We ran transition-state theory on r2SCAN+rVV10 on the reaction As-As + HF → As-F + H-As of one molecule with one As-As bond in amorphous phase of As2Se3 (at one 2.57 Å bond picked for a low product, with the attacked As bonded to 2 Se and 1 As, and the leaving As to 2 Se and 1 As at angles of 97° and 98° to the bond) (remark: not checked against measurements; a learned potential made the glass; other bonds change too; a higher saddle may lie on the way; no tunnelling or back reaction) and found that its log₁₀(k_0/s⁻¹) at 25 °C, with the zero-point term absorbed into the prefactor k_0 is 13.8, its log₁₀ of the elementary-step rate constant in s⁻¹ once the molecule has reached the bond, at 400 °C is -0.4, its log10 per-bond rate (s⁻¹, equilibrated with 1 bar of gas, 400 °C) is -4.9, its log₁₀(k_0/s⁻¹) at 400 °C, with the zero-point term absorbed into the prefactor k_0 is 13.0, its log₁₀ of the elementary-step rate constant in s⁻¹ once the molecule has reached the bond, at 900 °C is 5.0 and its log10 per-bond rate (s⁻¹, equilibrated with 1 bar of gas, 900 °C) is -0.3. We ran r2SCAN on rescaled RPBE geometries on the Br interstitial in Ni (Fm-3m, cubic) (ferromagnetic, another low-energy site, Br coordinated by 7 Ni, 1.52 Å from the nearest ideal Ni lattice site) (remark: not checked against measurements; the small cell strains the interstitial, raising its energy; this functional tends to overestimate metals' moments) and found that its site energy relative to the RPBE minimum, which has Br neighbouring 6 Ni and displaced host Ni, without zero-point correction is 0.16 eV. When a complex of N replacing O and an O vacancy in monoclinic Ga2O3 (O sites: CN = 3 to Ga, d_avg = 1.91 Å, and CN = 4 to Ga, d_avg = 2.01 Å, M = 1 μB (q = 0), 0 μB (q = -1), metastable at q = -1) is calculated with DD-r2SCAN (remark: one charge is never the lowest (negative U); the host also self-traps holes; such values missed their lab check), the emission bandwidth at 0 K for hole capture by a center of charge -1 is 0.53 eV. When an O atom (bonded to 2 In and 1 Ga; to 3 In and 1 Ga without the defect; 3.05 Å from the defect) at an O vacancy (charge +2; the missing O was bonded to 3 In; nearest metals In at 2.0 Å, In at 2.3 Å, In at 2.4 Å, Ga at 3.1 Å and Ga at 3.4 Å) in amorphous oxide with a metal composition of In:Ga:Zn = 3:2:1 is calculated with LAK on r2SCAN geometries (remark: such values missed their lab check; a learned potential made the glass; the sign means little, as η is near 1), the C_Q(¹⁷O) is -2.68 MHz. When the band of the rock of SiH2 bonded to two O (mixed with the skeletal bend at SiH2 bonded to two O; one mode per cell) at the reacting site after the step O-H* + O-SiH2(NHtBu)* → (O)2SiH2* + tBuNH2 (earlier: SiH2(NHtBu)2 binds at O-H and loses NHtBu as tBuNH2) on OH-terminated amorphous InGaZnO4 (6.9 OH nm⁻²) (cell area 1.2 nm²) is calculated with r2SCAN+rVV10 (remark: such values missed their lab check in r2SCAN+rVV10; one small patch, and a learned potential made the glass; the product may have lower forms), the harmonic vibrational frequency is 690 cm-1. We ran RPBE on r2SCAN+rVV10 geometries on an orthorhombic (Pca2_1) HfO2(001) ferroelectric capacitor with Mo(110) electrodes at zero bias (8 cation planes thick, bcc Mo strained to fit the film, abrupt single-domain model, polarization counted from cubic fluorite, with 1/2 O added and 1/2 H added for each outermost cation at its top interface) (remark: not checked against measurements; such voltages were far off in lab checks, mostly with the wrong sign) and found that its (φ_n^top − φ_n^bottom)/e at zero displacement field is -0.25 V. When an ordered monolayer of the sulfonic acid C8H18O3S (R-SO3H → RSO3* + ½ H2, R = octyl) on bare Ir(111) (3.93 molecules per nm², 1 per cell) is calculated with BEEF-vdW on rev-vdW-DF2 geometries (remark: not checked against measurements; a thicker slab probably binds a little more strongly), the average reaction energy per adsorbate (uncoated surface and gas as reference, negative = favourable) is -1.03 eV. When P/Pt(111) (2.1 phosphorus atoms per square nanometre, energetically most favourable site) is calculated with rev-vdW-DF2, the P vib. freq. (fixed host, min. of 3 modes) is 256 cm-1, the median of the three phosphorus vibration frequencies in the rigid-lattice approximation is 260 cm-1 and the highest of the three vibrational frequencies of P (host atoms fixed) is 370 cm-1. When gaseous GeCl2(NMe2) (name: dichloro(dimethylamido)germanium) is calculated with ωB97M-V//ωB97X-D3(BJ) (remark: not checked against measurements; the ion is at best metastable), the adiabatic ionization energy (AIE) is 7.37 eV. When K replacing Si in 4H-CSi (P6_3mc, hexagonal) (orientation-averaged, quasicubic silicon position in the 4H lattice, net charge +1, 2 unpaired e⁻, free-carrier scattering not included) is calculated with HSE06 (partly with r2SCAN force constants) + T-matrix and Boltzmann transport (remark: the same calculation in r2SCAN missed its lab check on dopants that give free carriers; the defect's scattering is probably a little low; leaves out scattering by the defect's spin or reorientation; from a small supercell, whose images affect the defect strongly), the lattice thermal conductivity (LTC) with 1 × 10^17 defects/cm^3 at room temperature is 466 W/(m K), the lattice thermal conductivity at room temperature for a defect concentration of 1 × 10¹⁸ cm⁻³ is 435 W/(m K), the κ_L at room temperature with 1 × 10¹⁹ defects/cm³ is 332 W/(m K) and the κ_latt(300 K) at a defect concentration of 1×10²⁰ cm⁻³ is 169 W/(m K). When the reaction of adsorbed TiCl4 with adsorbed Si to form adsorbed TiCl3 and adsorbed SiCl on Si/Ti-terminated Ti5Si3(0001) is calculated with harmonic transition-state theory on RPBE//rev-vdW-DF2 (remark: the program warned about an electronic state; only an estimate, as no saddle converged), the log10 of the forward rate constant in site⁻¹ s⁻¹ at 200 °C and unit coverages is 5.5, the log10 of the forward rate constant in site⁻¹ s⁻¹ at 300 °C and unit coverages is 6.8, the log10 of the forward rate constant in site⁻¹ s⁻¹ at 400 °C and unit coverages is 7.7 and the base-10 logarithm of the per-site reverse rate constant in s⁻¹ at 300 °C and unit coverages is 0.0. When the reactant complex of the gas-phase protolysis Ni(Me-amd)2 + HCOOH → Ni(Me-amd)(HCOO) + HMe-amd (singlet; HMe-amd: N,N'-dimethylacetamidine, Me-amd: N,N'-dimethylacetamidinate) is calculated with ωB97X-D3(BJ), the H–N distance (bond formed in the reaction) is 1.69 angstrom and the Mayer bond order of the new H–N bond made by the reaction is 0.08. When an O atom (bonded to 2 In and 2 Zn; 3.59 Å from the defect) at an O vacancy with one H 2.2 Å away (charge -1; as H on metal; the missing O was bonded to 2 In and 2 Ga; the metals nearest to the vacant site are In at 1.5 Å, Zn at 1.7 Å, In at 2.3 Å, Ga at 2.8 Å and Ga at 3.7 Å) in amorphous oxide with a metal composition of In:Ga:Zn = 4:2:3 is calculated with r²SCAN (remark: not checked against measurements; a learned potential made the glass; metals trap two of the electrons, and in HSE06 such forms are almost never as stable as charge +1; without the cell's charged background, about 0.2 eV higher per unit of positive charge; with the core hole its sign may differ), the O 1s XPS binding energy shift (initial-state approximation) referenced to the mean of all O sites in the defect-free film is -0.04 eV and the initial-state ΔBE(O 1s) vs. the same atom without the defect is -0.09 eV. We ran r²SCAN on h-BN-like AlN with 33.3% Y substitution on the cation sublattice, layers constrained to be planar (pinned to the wurtzite polymorph's (0001) surface mesh, biaxial in-plane strain of +2%, cation disorder from a single Al32Y16N48 SQS) (remark: not checked against measurements) and found that its cell parameter a is 3.417 angstrom and its cell parameter c is 4.768 angstrom. We ran PBEsol on rescaled r2SCAN geometries on one O atom captured by the N monovacancy in zirconium nitride ZrN (Fm-3m, cubic) (O adjacent to 6 Zr) (remark: not checked against measurements) and found that its interstitial O–vacancy binding energy without zero-point correction (positive = attractive) is 4.36 eV and its E_b(O–vacancy) for interstitial O (positive = bound, incl. r²SCAN ZPE) is 4.42 eV. When the reaction MoF5* → MoF4* + F* on Mo(110) precovered with 10.7 O per nm² (1.12 nm² cell) is calculated with optB88-vdW//rev-vdW-DF2 (remark: the same calculation in rev-vdW-DF2 missed its lab check on clean surfaces' barriers; the layer has a lower arrangement that the search missed; the barrier may be too high, as the path starts above the reactants' lowest state; the layer rearranges into a higher form than its reference, and a lower one may exist), the TS energy vs. gas-phase reactant is -0.93 eV and the change in transition-state energy from the clean surface, with both energies relative to the gas is 3.06 eV. When an O atom (bonded to 2 In and 2 Zn; 2.48 Å from the defect) at an O vacancy holding one H (charge +1; as H on metal; the missing O was bonded to 2 In and 2 Zn; nearest metals In at 1.9 Å, Zn at 2.0 Å, Zn at 2.2 Å, In at 3.0 Å and Ga at 3.0 Å) in amorphous oxide with a metal composition of In:Ga:Zn = 1:1:4 is calculated with HSE06 on r2SCAN geometries (remark: such values missed their lab check; a learned potential made the glass), the C_Q(¹⁷O) is -2.88 MHz. We ran r2SCAN+rVV10 with spin–orbit coupling on As_Se in free-standing monolayer penta-PdSe2 (remark: such values missed their lab check) and found that its transition level ε(+1/0) measured from the VBM is -0.18 eV, its transition level ε(+1/0) measured down from the CBM is 1.78 eV, its (+1/0) transition level referenced to vacuum is -5.78 eV, its transition level ε(0/−1) measured from the VBM is 1.02 eV, its transition level ε(0/−1) measured down from the CBM is 0.58 eV and its (0/-1) transition level referenced to vacuum is -4.58 eV. When complex of one oxygen vacancy and 2 hydrogen atoms near the a-HfO2/a-SiO2 interface (a-SiO2 side of interface 1, d = 0.8 Å) is calculated with r²SCAN (remark: one site in one model; this method missed its lab check), the O–H bond length in charge state +2 is 0.986 angstrom, the harmonic O-H stretch wavenumber, charge state +2 is 3341 cm-1, the anharmonic O-H stretch LVM frequency, charge state +2 is 3050 cm-1, the harmonic O–deuterium stretch wavenumber, q = +2 is 2432 cm-1 and the anharmonic O-D LVM wavenumber, q = +2 is 2280 cm-1. When Si2H6 adsorbed on Si-terminated NbSi2(10-12) precovered with 9.1 Cl per nm² (1.53 nm² cell) is calculated with rev-vdW-DF2 (remark: this method missed its lab check on clean surfaces; the surface itself rearranges; the layer rearranges into a lower form than its reference; an adsorbed state may be short-lived; it may split as it lands; the layer has a lower arrangement that the search missed; the search may have missed a lower arrangement of the layer; may include a further rebuilding of the surface; it binds differently on the clean surface), the adsorption energy difference from the bare surface (positive if weaker) is 0.65 eV. We ran rev-vdW-DF2 on the band of the antisymmetric C-H stretch of CH2 bonded to C and Si (mixed with the antisymmetric C-H stretch of CH3 bonded to C; one mode per cell) at the reacting site after the step O-H* + Si(nPr)Cl3 → O-Si(nPr)Cl2* + HCl on hydroxylated α-Al2O3(0001) slab bearing 15.3 bridging OH per square nanometer of surface (cell area 1.4 nm²) (remark: not checked against measurements; the product may have lower forms) and found that its infrared intensity per cell for polarization perpendicular to the surface is 0.2 km/mol. We ran HSE on a complex of Ca replacing Al and Si replacing Al in aluminum nitride AlN (charge +1, spin 1/2, about C1 symmetry, nucleus: N with 4 Al at 1.86 to 1.90 Å, 2.79 Å from the atom with the most spin) and found that its ¹⁴N HFC principal value A_ii (lowest in magnitude) is 0.47 MHz, its intermediate-magnitude principal value of the ¹⁴N hyperfine tensor is 0.49 MHz, its principal ¹⁴N hyperfine coupling constant of largest magnitude is 10.0 MHz and its core contribution to A_iso(¹⁴N) is -3.02 MHz. We ran rev-vdW-DF2 on r2SCAN+rVV10 geometries on one Cl atom on free-standing monolayer 1H-WSe2 lacking two Se atoms, one from each face and as near each other as possible (at the transition state for permeation) (remark: bonds of the sheet break open) and found that its total spin moment M_s is 1 Bohr magnetons. When RhCl3* + H* → RhCl2* + HCl* over the Al/Rh-terminated (110) face of RhAl at an initial H coverage of 11.9 nm⁻² (surface cell area 1.01 nm²) is calculated with harmonic transition-state theory on r2SCAN+rVV10//rev-vdW-DF2 (remark: the same calculation in rev-vdW-DF2 missed its lab check on clean surfaces' barriers; it may split as it lands; the layer rearranges into a higher form than its reference, and a lower one may exist; may be too fast, as any rise to the separated fragments isn't counted), the log10 of the forward rate constant in site⁻¹ s⁻¹ at 200 °C and unit coverages is -6.2, the log10 of the forward rate constant in site⁻¹ s⁻¹ at 300 °C and unit coverages is -2.8 and the log10 of the forward rate constant in site⁻¹ s⁻¹ at 400 °C and unit coverages is -0.4. We ran LDA on r2SCAN+rVV10 geometries on (0001)-oriented wurtzite-type Zn0.67Mg0.33O between Mo-terminated MoN(0001) electrodes at zero bias (N = 8 cation planes, zigzag-chain ordering of the minority cation, MoN (NiAs type) strained to the film, monodomain) (remark: the same calculation in HSE06 missed its lab check; an interface reacted; carriers spilled into the film in r2SCAN+rVV10, so barriers and fields reflect a pinned band edge, not the interface) and found that its φ_Bn at the interface where P points from the electrode into the film is -0.53 eV, its φ_Bn at the interface where P points from the film into the electrode is -0.90 eV, its p-type Schottky barrier with polarisation pointing away from the interface is 2.20 eV and its hole SBH at the interface on the head side of the polarization vector is 2.58 eV. We ran r²SCAN on titanium interstitial in amorphous Si2N2O (charge state +3, E_F at midgap, averaged over the lowest-energy site of each cell) (remark: not checked against measurements; a learned potential made the glass; the guest binds to a flaw of the glass in some cells) and found that its heat of solution relative to bulk Ti is 2.74 eV and its solution energy relative to a free Ti atom is -1.90 eV. When Fe replacing Ta in LiNbO3-type LiO3Ta is calculated with r²SCAN, the nearest-neighbour Fe–O distance, charge state +1 is 1.77 angstrom, the displacement of Fe from the lattice site in charge state +1 is 0.14 angstrom, the nearest-neighbour Fe–O distance, charge state 0 is 1.78 angstrom, the displacement of Fe from the lattice site in charge state 0 is 0.02 angstrom, the nearest-neighbour Fe–O distance, charge state -2 is 1.94 angstrom and the displacement of Fe from the lattice site in charge state -2 is 0.04 angstrom. When N(CH3)3 adsorbed on the Al/Ru-terminated RuAl(110) surface is calculated with rev-vdW-DF2 (remark: this method missed its lab check), the chemisorption or physisorption energy (negative if bound) is -1.11 eV and the formation energy w.r.t. CH4(g) + NH3(g) + H2(g) is 1.51 eV. We ran HSE06 ΔSCF on r2SCAN+rVV10 geometries on a Ga atom (in C2H6GaO; bonded to O and C, and to 2 O of the surface) of the adsorbed product of the step O-GaEt2* + H2O → O-GaEt(OH)* + C2H6 (earlier: GaEt3 binds at O-H and loses Et as C2H6) on HfO2(-111) (monoclinic, hydroxylated, 2.3 terminal OH nm⁻² + 2.3 bridging OH nm⁻²) (adsorbate coverage of 0.76 per nm²) (remark: its lab check passed, but had no case like this; its calibration, in a metal, may not carry over; the product may have lower forms) and found that its E_B(Ga 2p3/2) (adsorbate-free surface E_vac = 0, calibrated to one experimental line) is 1122.78 eV. We ran HSE06 on r2SCAN geometries on an O atom (bonded to 1 Ga and 2 Zn at 1.81 to 1.90 Å) (the higher in coupling of 2 such) in amorphous Ga-Zn mixed oxide with a molar Ga-to-Zn ratio of 1:2 (pristine, quenched model 7) (remark: such values missed their lab check; a learned potential made the glass) and found that its C_Q(¹⁷O) is 5.28 MHz. When the gas-phase dissociative electron attachment e⁻ + BH(tBu)2 → B(tBu)2 + H⁻ is calculated with CCSD(T)//ωB97X-D3(BJ) (remark: not checked against measurements), the 0 K thermochemical limit for the reaction is 3.66 eV. We ran r2SCAN + one-dimensional multiphonon theory with HSE06 coupling on In on Si's site next to Pt on Si's site in diamond cubic Si (Fd-3m) (net spin 0 μB at charge +1 and 1 μB at charge 0) (remark: such values missed their lab check badly, and real capture can be far faster) and found that its direct NMP hole capture cross section, 300 K, charge state 0 is 1.2e-15 cm².